{"compound": "Ni2Pt2V", "space_group": "#12", "method": "RPA@r2SCAN", "formation energy from the elements [eV/atom]": -0.34}
{"compound": "ordered Hf0.5Zr0.5S0.75Se1.25", "space_group": "#156", "method": "rev-vdW-DF2", "formation energy from the elements [eV/atom]": -1.55}
{"compound": "SnZrHf2Se2S6", "space_group": "#8", "method": "r2SCAN+rVV10", "formation energy from the elements [eV/atom]": -1.44}
{"compound": "bismuth scandate", "space_group": "#161", "method": "MACE-MPA-0 (machine-learned potential)", "formation energy from the elements [eV/atom]": -2.53}
{"compound": "InAuZr", "space_group": "#216", "method": "PBEsol", "formation energy from the elements [eV/atom]": -0.54}
{"compound": "AlRhIrMg", "space_group": "#216", "method": "MS2", "formation energy from the elements [eV/atom]": -0.72}
{"compound": "GaAgMgTe3", "space_group": "#8", "method": "rSCAN", "remark": "doubtful: it includes the strain energy of another functional's geometry", "formation energy from the elements [eV/atom]": -0.55}
{"compound": "MnCrNb2", "space_group": "#225", "method": "LDA", "formation energy from the elements [eV/atom]": -0.03}
{"compound": "magnesium sulfate", "space_group": "#82", "method": "HSE06", "formation energy from the elements [eV/atom]": -2.10, "measured": "MgSO4 (orthorhombic): formation enthalpy = -1284.9 kJ/mol (298 K)"}
{"compound": "MoSi2-type AlCr2", "method": "RPA@r2SCAN", "remark": "doubtful: it includes the strain energy of another functional's geometry", "formation energy from the elements [eV/atom]": -0.12, "measured": "formation enthalpy = -0.113 eV/atom (C11)"}
{"compound": "BaGa2H6", "space_group": "R3m", "method": "GAM", "remark": "doubtful: it includes the strain energy of another functional's geometry", "formation energy from the elements [eV/atom]": 0.03}
{"compound": "RuZrHfN3", "space_group": "#156", "method": "PBEsol", "formation energy from the elements [eV/atom]": -1.18}
{"compound": "KScTe2", "space_group": "#113", "method": "PBEsol", "formation energy from the elements [eV/atom]": -1.00}
{"compound": "Pt3Y2Ca", "space_group": "#123", "method": "r²SCAN", "formation energy from the elements [eV/atom]": -1.21}
{"compound": "Ag2BaSe2", "space_group": "#164", "method": "PBEsol", "formation energy from the elements [eV/atom]": -0.87}
{"compound": "In3GaSbPAs2", "space_group": "Cm", "method": "r²SCAN", "formation energy from the elements [eV/atom]": -0.31}
{"compound": "MnAg2SbS4", "space_group": "#121", "method": "HSE06", "formation energy from the elements [eV/atom]": -0.37}
{"compound": "Al6P2As3Sb", "space_group": "#115", "method": "PBEsol", "formation energy from the elements [eV/atom]": -0.40}
{"compound": "ordered In0.5Ga0.5S0.25Te0.75", "space_group": "#6", "method": "r2SCAN+rVV10", "remark": "doubtful: it includes the strain energy of another functional's geometry", "formation energy from the elements [eV/atom]": -0.46}
{"compound": "Pt5Hf", "space_group": "#65", "method": "r²SCAN", "formation energy from the elements [eV/atom]": -0.79}
{"compound": "In3ZnAsTe4", "space_group": "#1", "method": "HSE06", "formation energy from the elements [eV/atom]": -0.47}
{"compound": "KRbTlI3", "space_group": "C2/c", "method": "PBEsol", "formation energy from the elements [eV/atom]": -1.34}
{"compound": "BeRb3KP2", "space_group": "#160", "method": "r2SCAN+D3(BJ)-ATM", "formation energy from the elements [eV/atom]": -0.49}
{"compound": "PdRb2SeS", "space_group": "#12", "method": "r2SCAN+D3(BJ)", "remark": "doubtful: it includes the strain energy of another functional's geometry", "formation energy from the elements [eV/atom]": -1.08}
{"compound": "BeCd3HgTe5", "space_group": "P1", "method": "r²SCAN", "formation energy from the elements [eV/atom]": -0.46}
{"compound": "LaLu2Zn", "space_group": "P4mm", "method": "AM05", "formation energy from the elements [eV/atom]": -0.11}
{"compound": "InCdSbS", "space_group": "#160", "method": "PET-OMAD-S (machine-learned potential)", "formation energy from the elements [eV/atom]": -0.29}
{"compound": "CdTaHf", "space_group": "#129", "method": "HSE06", "formation energy from the elements [eV/atom]": -0.01}
{"compound": "TaAlPb2O6", "space_group": "#225", "method": "WC", "formation energy from the elements [eV/atom]": -2.38}
{"compound": "Pb3La4GeO4", "space_group": "#107", "method": "MACE-MPA-0 (machine-learned potential)", "formation energy from the elements [eV/atom]": -2.20}
{"compound": "ordered V3Sn0.5Ge0.5", "space_group": "#200", "method": "RPA@r2SCAN", "formation energy from the elements [eV/atom]": -0.26}
{"compound": "Sr6S5", "space_group": "#12", "method": "PET-MAD-S 1.6+D3(BJ) (machine-learned potential)", "formation energy from the elements [eV/atom]": -2.31}